{"formula": "H interstitial defect in the vicinity of the orthorhombic HfO2(100)/a-SiO2 interface", "case": "0.9 Å into the amorphous SiO2 from interface 1, bonded to 1 O at charge +1, bonded to 1 Si at charge -1", "xc": "DFT (r2SCAN)", "remark": "one site in one model; shallow levels aren't counted", "equilibrium defect charge state for EF at the orthorhombic HfO2 VBM [e]": 1, "thermodynamically stable charge state at EF = E_CBM of orthorhombic HfO2 [e]": -1}